Simulation summary

When CeRhNiSnSb (space group P4/nmm) is calculated with PBEsol, the spin polarisation near the Fermi level is 60.48 % and the largest spin moment on one atom is 0.397 μB. When Ba2CoB2O6 (space group R-3m) (+3.6% biaxial strain in the (0001) plane) is calculated with SCAN, the spin polarisation near the Fermi level is -100 % and the largest spin moment on one atom is 2.686 μB. We ran HSE06 on La2Rh4CoAs3 (space group P-4m2) (remark: doubtful) and found that its spin polarisation near the Fermi level is -35.92 % and its largest spin moment on one atom is 2.139 μB. When Hf3Pt2FeAl3 (space group P-62m) is calculated with PBEsol, the spin polarisation near the Fermi level is -0.07 % and the largest spin moment on one atom is 0.955 μB.